DFT results

Tc3N (space group P-6m2) by r²SCAN -> atomic volume 11.9 Å³ per atom